Simulation summary

MgSc<sub>2</sub>Fe [P4/mmm], (110)-oriented surface, 4.4 Å film
functional: r2SCAN+rVV10
density of states N(E) averaged over approximately E<sub>F</sub> ± 0.2 eV: 1.208 states/eV per atom
spin polarisation of the electronic states near the Fermi level: -36.73 %
largest single-site spin moment (m<sub>max</sub>): 2.498 Bohr magnetons

HgZnTe2 [I-42d]
functional: Stillinger-Weber (force field)
average volume per atom: 30.9 Å³ per atom

Bi<sub>2</sub>InS<sub>4</sub>I [C2/m], (010)-oriented surface, 9.8 Å film
functional: LDA
electron affinity χ: 4.30 eV

LaNiCuSi<sub>2</sub> [I-4m2], (100)-oriented surface, 6.1 Å film
functional: r2SCAN
work function Φ: 3.84 eV

Sr<sub>2</sub>Pd<sub>4</sub>InAs<sub>3</sub> [C222], calcium substitutional on strontium (Ca<sub>Sr</sub>), 1 in 6
functional: HSE06
density of states N(E) averaged over approximately E<sub>F</sub> ± 0.4 eV: 0.432 states/eV per atom

ScPt<sub>5</sub>Zn<sub>4</sub> [P4/mmm], (110)-oriented surface, 4.1 Å film
functional: HSE06
remark: doubtful: it includes the strain energy of another functional's geometry
surface energy: 1.54 J m-2

Cu4ZnAl [C2/m], Ga substituting for Zn, 1 in 6
functional: r2SCAN
remark: doubtful
density of states N(E) averaged over approximately E<sub>F</sub> ± 0.4 eV: 0.254 states/eV per atom

W<sub>2</sub>MoVSe<sub>8</sub> [Pmm2], neutral missing tungsten atom (Va<sub>W</sub>) (site 1 of 2), 24-atom cell, from the pure elements
functional: PET-OMat-S (machine-learned potential)
remark: doubtful: it includes the strain energy of another functional's geometry
energy of formation: 4.33 eV

KNa<sub>2</sub>VSe<sub>4</sub>, (100) surface slab, about 11 Å thick (on the ordered crystal's own axes)
functional: PBEsol
lattice parameter along the a axis: 7.452 Å
unit-cell parameter b: 8.269 Å
average nearest-neighbor distance ⟨d<sub>NN</sub>⟩: 2.540 Å
vertical distance between the top and bottom atoms: 10.31 Å

Rb<sub>2</sub>CdO<sub>2</sub> [Pbcn], (001)-oriented surface, 12.6 Å film
functional: SG4
electron affinity χ: 1.53 eV

Hg<sub>3</sub>Zn<sub>2</sub>Te<sub>5</sub> [Imm2], (100)-oriented surface, 4.5 Å film
functional: PBEsol
VBM depth below vacuum: 5.13 eV

Na2PtI6 [R-3], sheet, 2 layers
functional: HSE06+D3(BJ)
calculated minimum vertical band gap: 2.140 eV

ZrCu5 [P6/mmm], neutral Cu vacancy (8-fold site), 36-atom cell, Cu-rich
functional: WC
remark: doubtful: it includes the strain energy of another functional's geometry
energy of formation: 1.24 eV

V<sub>3</sub>Cr<sub>2</sub> [I4/mmm], (001)-oriented surface, 21.8 Å film
functional: BEEF-vdW
work function Φ: 4.09 eV

SnGe2Si7 [P1], neutral Si vacancy (site 6 of 7), 30-atom cell
functional: r2SCAN
remark: doubtful: the moment doesn't fit the electron count, so bands are partly filled on this k-mesh
total magnetic moment per cell: 0.881 Bohr magnetons
largest single-site spin moment (m<sub>max</sub>): 0.181 Bohr magnetons

In<sub>5</sub>GaP<sub>4</sub>As<sub>2</sub> [P-4m2], neutral missing arsenic atom (V<sub>As</sub>), 24-atom cell, from the pure elements
functional: r2SCAN+SOC
remark: doubtful: it includes the strain energy of another functional's geometry
energy of formation: 2.59 eV

In<sub>3</sub>Al<sub>2</sub>P<sub>2</sub>As<sub>3</sub> [Imm2], (100)-oriented surface, 8.2 Å film
functional: HSE06
calculated bandgap: 1.78 eV

ScMnGe [I4/mmm]
functional: mBEEF
net magnetic moment μ: 0.74 μB/atom

Fe2NiGa [F-43m], (110) surface, 6.0 Å film
functional: r2SCAN
density of states N(E) averaged over approximately E<sub>F</sub> ± 0.2 eV: 0.729 states/eV per atom
largest single-site spin moment (m<sub>max</sub>): 3.072 Bohr magnetons

La<sub>3</sub>Rh<sub>2</sub>In<sub>3</sub> [P-62m], (10-10)-oriented surface, 19.8 Å film
functional: r2SCAN
surface energy: 0.98 J m-2

Ca<sub>2</sub>Rh<sub>3</sub>As [R-3m]
functional: SOGGA
density of states N(E) averaged over approximately E<sub>F</sub> ± 0.4 eV: 0.556 states/eV per atom

Ba<sub>2</sub>Ag<sub>4</sub>Sn<sub>3</sub>Bi [P-4m2], neutral bismuth antisite on the silver site (Bi<sub>Ag</sub>) (site 2 of 3), 30-atom cell, from the pure elements
functional: r2SCAN+SOC
remark: doubtful: it includes the strain energy of another functional's geometry
energy of formation: 0.10 eV

RhPtPd<sub>2</sub>Ga<sub>2</sub> [Pmc2<sub>1</sub>]
functional: SG4
density of states N(E) averaged over approximately E<sub>F</sub> ± 0.4 eV: 0.498 states/eV per atom

geikielite (MgTiO3) [R-3], Pd substituting for Ti, 1 in 8
functional: HSE06
substitution energy E<sub>sub</sub>: 9.16 eV

BaYNO [Pca21]
functional: r2SCAN+rVV10
formation energy from the elements: -2.28 eV/atom

CsHIF<sub>7</sub> [P-1], (100)-oriented surface, 10.2 Å film
functional: GAM
VBM depth below vacuum: 7.59 eV

NbGa5Se9 [P1], close pair
functional: AM05
calculated largest E<sub>g</sub> near the Fermi energy: 0.609 eV
calculated electronic gap between occupied and empty levels: 0.609 eV

MnCr<sub>2</sub>Se<sub>4</sub> [P-1], neutral missing chromium atom (V<sub>Cr</sub>), 28-atom cell
functional: HSE06
calculated largest E<sub>g</sub> near the Fermi energy: 0.554 eV
calculated electronic gap between occupied and empty levels: 0.000 eV
total magnetic moment per cell: 2 Bohr magnetons
largest single-site spin moment (m<sub>max</sub>): 4.256 Bohr magnetons

BiCo2F9 [P321], O substituting for F (next to 1 Co), 1 in 27
functional: r2SCAN+rVV10
remark: not the ground state
total magnetic moment per cell: 23 Bohr magnetons
largest single-site spin moment (m<sub>max</sub>): 3.183 Bohr magnetons

Ru<sub>5</sub>Rh [Cm], (010)-oriented surface, 4.0 Å film
functional: HSE06
remark: doubtful: it includes the strain energy of another functional's geometry
surface energy: 3.28 J m-2

BeB<sub>2</sub>C<sub>2</sub> [Pmmn]
functional: MS0
calculated largest E<sub>g</sub> near the Fermi energy: 0.865 eV
calculated electronic gap between occupied and empty levels: 0.865 eV

CdHg<sub>2</sub>Zn<sub>3</sub>Se<sub>6</sub> [Pmm2]
functional: r2SCAN
lattice parameter along the a axis: 4.159 Å
unit-cell parameter b: 4.162 Å
c lattice constant: 17.94 Å
mass density: 6.326 g/cc
average nearest-neighbor distance ⟨d<sub>NN</sub>⟩: 2.532 Å
mean nearest-neighbour (NN) distance of selenium for a coordination number of 4: 2.565 Å